Simulation summary

Formula & Symmetry & Case & Method & Remark & Result & observed \\
\hline
FeSe (iron selenide) & P4/nmm, No. 129 & free-standing 2D crystal, thickness 1 layer & rev-vdW-DF2 & doubtful & energy of cleavage 0.38 J/m² & - \\
Si3CGe2 & I-4m2 & (100) surface, 7.2 Å film & LDA & - & electronic density of states near the Fermi level (within about 0.2 eV) 0.244 states/eV per atom & - \\
zincblende SiGe & - & neutral vacant Ge site (VGe), supercell of 32 atoms & PBEsol & - & mean outward displacement of first-shell atoms from the defect site -0.280 Å; displacement d_max of the most displaced host atom 0.280 Å & - \\
Ge5 Si1 & P6₃mc, No. 186 & neutral vacant Ge site (VGe) (site 5 of 5), 48-atom simulation cell, Ge-rich chemical potentials & PBE & - & formation energy E_f 2.20 eV & - \\
3R-molybdenum disulfide & R3m, No. 160 & - & HSE06@PBE & - & calculated band gap Eg 1.38 eV & - \\
Ge1 Sb1 Sc1 Se4 & R3m, No. 160 & free-standing 2D crystal, thickness 1 layer & PBE+D3(BJ) & doubtful: the gap is so narrow that the bands may be crossed or inverted & calculated minimum vertical band gap 0.124 eV & - \\
cubic aluminum fluoride & - & neutral vacant F site (VF), supercell of 32 atoms & HSE06@PBE & - & calculated largest spacing between adjacent energy levels near the Fermi level 6.213 eV; calculated energy separation between the highest filled and lowest empty states 2.243 eV; total spin moment ms of the cell 1 μB; largest local magnetic moment (spin contribution) 0.096 μB & undoped AlF3 (R-3c): band gap 11.0 eV (approximate value) \\
S4 Se4 Sn1 Ti1 W2 & - & free-standing 2D crystal & r2SCAN & - & calculated band gap Eg 0.00 eV & - \\